Calculations on monoclinic CrTa₂TiW₂ (C2/m, No. 12) with SevenNet-l3i5 (machine-learned potential) yield a softest optical mode frequency at q = 0 (negative if unstable) of 92.19 cm⁻¹.

With DFT-PBEsol, we obtain for orthorhombic O₆Pb₂TiZr (Pmm2, No. 25) (+1% biaxial strain in the (001) plane, other dimensions held) a softest optical mode frequency at q = 0 (negative if unstable) of -48.68 cm⁻¹.

With GFN1-xTB (tight binding), we obtain for Ge3Si (R3m) (-2% biaxial strain in the (10-10) plane) a softest optical mode frequency at q = 0 (negative if unstable) of 51.92 cm⁻¹.

With PET-OMat-S (machine-learned potential), we obtain for tetragonal O₈SiSnZn₄ (I4̄, No. 82) a softest optical mode frequency at q = 0 (negative if unstable) of 85.73 cm⁻¹.

With MACE-MPA-0+D3(BJ) (machine-learned potential), we obtain for rhombohedral SSb₃ScTe₅ (R3m, No. 160) a softest optical mode frequency at q = 0 (negative if unstable) of 24.51 cm⁻¹.

With WC, we obtain for hexagonal close-packed Ru a softest optical mode frequency at q = 0 (negative if unstable) of 201.0 cm⁻¹.

With PBE+rVV10L, we obtain for WO3 (Pm-3m) (+1.6% biaxial strain in the (110) plane) a softest optical mode frequency at q = 0 (negative if unstable) of -343.2 cm⁻¹.

With PET-MAD-S 1.6 (machine-learned potential), we obtain for SrMgBr4 (R-3m) a softest optical mode frequency at q = 0 (negative if unstable) of -136.4 cm⁻¹.

Calculations on tetragonal CdLi₂Nb₂O₇ (I4/mmm, No. 139) with MACE-MPA-0 (machine-learned potential) yield a softest optical mode frequency at q = 0 (negative if unstable) of -117.0 cm⁻¹.

With DFT-PBEsol, we obtain for monoclinic Al₃GaN₄ (Pm, No. 6) (+1.5% biaxial strain in the (001) plane) a softest optical mode frequency at q = 0 (negative if unstable) of 175.2 cm⁻¹, a relative permittivity εr (electronic contribution, averaged over directions) of 4.901 and a long-wavelength index of refraction (isotropic average) of 2.214.

Calculations on rhombohedral AlSb (R3̄m, No. 166) (at 8 GPa) with DFT-r2SCAN yield a softest optical mode frequency at q = 0 (negative if unstable) of 80.88 cm⁻¹.

Calculations on L12 Ag₃Mg (+0.5% biaxial strain in the (001) plane) with DFT-PBEsol yield a softest optical mode frequency at q = 0 (negative if unstable) of 105.5 cm⁻¹.

Calculations on Zr3Si3N8 (R3) with DFT-PBEsol yield a softest optical mode frequency at q = 0 (negative if unstable) of 111.8 cm⁻¹, a relative permittivity εr (electronic contribution, averaged over directions) of 7.199, a long-wavelength index of refraction (isotropic average) of 2.683 and a birefringence (ne − no) of -0.055.

With PET-MAD-S 1.6 (machine-learned potential), we obtain for trigonal AgF₂Na (P3m1, No. 156) a softest optical mode frequency at q = 0 (negative if unstable) of 19.77 cm⁻¹.

With PET-OMat-S (machine-learned potential), we obtain for hexagonal Rh₂Th (P6₃/mmc, No. 194) (at 6 GPa) a softest optical mode frequency at q = 0 (negative if unstable) of 71.89 cm⁻¹.

With PBE+D4, we obtain for AlN (Fm-3m) (+0.8% biaxial strain in the (111) plane) a softest optical mode frequency at q = 0 (negative if unstable) of 459.5 cm⁻¹.

Calculations on wurtzite OZn (+1.5% uniaxial strain along [11-20], other dimensions held) with Tersoff (force field) yield a softest optical mode frequency at q = 0 (negative if unstable) of 132.0 cm⁻¹.

Calculations on MgAl (R-3m) with DFT-PBE yield a softest optical mode frequency at q = 0 (negative if unstable) of 148.7 cm⁻¹.

With DFT-r2SCAN, we obtain for wurtzite InSb a softest optical mode frequency at q = 0 (negative if unstable) of 32.31 cm⁻¹.

With DFT-PBE, we obtain for cubic AgBa₂Sb (Fm3̄m, No. 225) (+1.12% shear strain between [110] and [001]) a softest optical mode frequency at q = 0 (negative if unstable) of 54.02 cm⁻¹.

Calculations on In3P2Sb (P3m1) with PET-OMat-S (machine-learned potential) yield a softest optical mode frequency at q = 0 (negative if unstable) of 37.97 cm⁻¹.

With PET-MAD-S 1.6+D3(BJ) (machine-learned potential), we obtain for 3R-InSe (+1% biaxial strain in the (0001) plane, other dimensions held) a softest optical mode frequency at q = 0 (negative if unstable) of 36.36 cm⁻¹.

Calculations on trigonal AlCu₂O₄Sc (P3̄m1, No. 164) with DFT-PBE yield a softest optical mode frequency at q = 0 (negative if unstable) of 61.99 cm⁻¹.

Calculations on a 2D sheet of NbSSe (+2% biaxial strain in its plane) with DFT-PBE yield a softest optical mode frequency at q = 0 (negative if unstable) of 143.3 cm⁻¹.